First-principles data

wurtzite zinc monoxide, complex of Cu replacing Zn and a Zn monovacancy, charge -1, spin 1, about Cs symmetry, nucleus: Zn with 4 O at 1.95 to 2.02 Å, 3.26 Å from the atom with the most spin, mean of 2 alike by PBEsol on HSE06 geometries (remark: the isotropic part lacks core polarization) -> isotropic hyperfine coupling constant of ⁶⁷Zn -1.98 MHz, b(⁶⁷Zn) (hyperfine convention A∥ = a + 2b) 0.42 MHz